First-principles data

According to GGA-PBE, the rubidium sodium magnesium fluoride RbNaMg2F6 (P4/mmm) has an excess enthalpy over a mechanical mixture of Pm-3m RbMgF3 and Pm-3m NaMgF3 of 6.489 meV/atom.
At the SevenNet-0 (machine-learned potential) level, the rubidium sodium magnesium fluoride RbNa3Mg4F12 (Im-3m) (remark: doubtful: the cell and its end members may not have kept one structure) shows an excess enthalpy over a mechanical mixture of Pm-3m RbMgF3 and Pm-3m NaMgF3 of 1.974 meV/atom.